Calculated properties

Task: estimate the r²SCAN ΔSCF on r²SCAN+rVV10 geometries result for an F atom (bonded to Si of the surface; one of 2 alike) of reacted XeF2 (split into Xe (with no bond to the surface) and 2 × F (on Si)) on Si(100)-(2×1) with one NH2 and one H coadsorbed on each dimer in a non-alternating arrangement along the row (coverage 0.85 per nm²) (remark: not checked against measurements; other products may be lower).
Answer: F 1s core-level shift (CLS) from the line of F bound to Xe in gas-phase XeF2 -1.46 eV, initial-state term of ΔEB(F 1s) relative to F attached to Xe in XeF2 gas -0.37 eV and F 1s BE shift due to final-state effects, referenced to F bound to Xe in XeF2 vapor -1.09 eV

Q: What does rev-vdW-DF2 give for the reaction Co(iPr-dad)2* → Co(CH3CH(CH3)NCHCNCH(CH3)CH3)(iPr-dad)* + H* on Co/Si-terminated CoSi(100) precovered with 1.9 N(CH3)2 per nm² (1.56 nm² cell, iPr-dad: 1,4-diisopropyl-1,4-diazabutadiene) (remark: this method missed its lab check on clean surfaces' barriers; any barrier to entering the layer is left out)?
A: The Ea,app (from the gas-phase reactant) is -0.84 eV.

Task: estimate the r²SCAN result for a Si vacancy near the interface of SiO2 on the polar faces of 4H-SiC (model 3) (0.6 Å into the 4H-SiC from interface 1, the Si face, (0001), of 4H-SiC against SiO2, at a site bonded to 3 C + 1 O, Fermi level at the VBM of 4H-SiC, against Si) (remark: one site in one model; the defect moves or rebonds away from this site; includes a wider rearrangement of the stack; its rebonding leaves an atom further out short of a bond; a broken-symmetry spin state; not checked against measurements).
Answer: E^f (q = +1) 5.52 eV

Q: What does r²SCAN+rVV10//rev-vdW-DF2 give for CH3OH(ads) → CH3O(ads) + H(ads) on Ir(111) at a CH2CHCH2 precoverage of 2.9 nm⁻² (1.03 nm² cell) (remark: the same calculation in rev-vdW-DF2 missed its lab check on clean surfaces' barriers)?
A: The Ea from the adsorbed reactant is 0.48 eV and the transition-state energy relative to the separately adsorbed products is 0.73 eV.

Task: estimate the r²SCAN molecular dynamics result for a recoil event initiated on the arsenic sublattice of aluminium arsenide in F-43m, #216 (bonded to 4 Al, 144-atom cell at 0 K, kicked along [1 0.08 0.09], 55° from pointing at a bonded neighbour, on a line that passes 1.5 Å from the Al atom 4.5 Å ahead) (remark: not checked against measurements; from the kinematics of one head-on collision with a free atom).
Answer: lowest Xe ion impact energy that can deliver the threshold recoil for any residual damage 14.8 eV and threshold electron energy for any lasting knock-on damage 349 keV

Q: What does LDA give for Y-doped m-HfO2 (P21/c), 12.5 cat% Y, with 3.12% compensating O vacancies (clamped to the polar phase's (001) plane at -2% biaxial strain, in its own lowest orientation, one quasi-random Hf28Y4O62 cell) (remark: not checked against measurements)?
A: The shortest axis of the pseudocubic unit cell is 4.916 angstrom, the intermediate axis length of the pseudocubic unit cell is 5.084 angstrom and the longest pseudocubic lattice constant is 5.336 angstrom.

Q: What does LAK on r²SCAN geometries give for an O atom (bonded to 1 Ga and 3 Zn; 3.11 Å from the defect) at an O vacancy (charge 0; the missing O was bonded to 1 Ga and 3 Zn; nearest metals Zn at 1.4 Å, Zn at 1.8 Å, Zn at 2.1 Å, Ga at 2.2 Å and Ga at 3.5 Å) in amorphous Ga-Zn-O with Ga:Zn = 1:1 (remark: such values missed their lab check; a learned potential made the glass)?
A: The ¹⁷O QCC (C_Q) is -3.02 MHz.

Q: What does scalar-relativistic MP2 give for a pair of neutral Re and Tl atoms in vacuum (lowest electronic state found, relative to the separate atoms) (remark: not checked against measurements)?
A: The two-body interaction energy at 0.45 Å separation is 7974.8 eV, the two-body interaction energy at 1 Å separation is 347.9 eV and the two-body interaction energy at 1.1 Å separation is 222.3 eV.

Q: What does r²SCAN+rVV10//rev-vdW-DF2 give for the elementary step SiHCl3* → SiCl3* + H* on the Cp-precovered (4.0 per nm²) Si-terminated CoSi2(111) surface (1.49 nm² cell) (remark: the same calculation in rev-vdW-DF2 missed its lab check on clean surfaces' barriers; the layer has a lower arrangement that the search missed; the barrier may be too low, as DFT didn't follow the whole path)?
A: The Ea from the adsorbed reactant is 1.73 eV and the Ea,app (from the gas-phase reactant) is 1.26 eV.

Task: estimate the r²SCAN+rVV10 result for the band of the symmetric C-H stretch of CH3 bonded to N (the lower in wavenumber of 2 such; 2 modes per cell) at the reacting site after the step SiMe2(NMe2)2 → SiMe2(NMe2)* + NMe2* on adsorbate-free (-111) face of monoclinic-phase HfO2 (1.3 nm² cell) (remark: the product may have lower forms).
Answer: mean bond distance of the stretching bonds 1.105 angstrom and Cartesian force constant of the bonded pair projected onto the bond axis 26.3 eV/Å²

Task: estimate the HSE06 result for silver incorporated on the silicon sublattice in disilicon dinitride oxide in Cmc21, #36 (remark: less sure for a partly filled d or f shell; a charge may not be stable; an unsure finite-size correction; the carriers may be the host's own; the host's gap may be too narrow).
Answer: charge-state transition level (-5/-3) referenced to the VBM 6.59 eV and charge-state transition level (-5/-3) under the CBM 0.01 eV

Q: What does r²SCAN+rVV10 give for a short-circuited Pt(111)/Hf0.5Zr0.5O2(111)/Pt(111) capacitor with the film in the ferroelectric Pca2_1 phase (6 cation planes thick, ordered alloy, fcc Pt strained to fit the film, abrupt single-domain model, polarization counted from cubic fluorite, with Ta in place of all the outermost cations and 1/2 O added for each outermost cation at its top interface, polarized away from the top interface, at the interface that the polarization points toward) (remark: not checked against measurements; an electrode reconstructed)?
A: The number of contacts from film Zr to electrode Pt, normalized by interface area is 13.3 per nm², the minimum distance between Zr in the film and Pt in the electrode is 2.85 angstrom and the average Zr(film)–Pt(electrode) contact distance is 3.24 angstrom.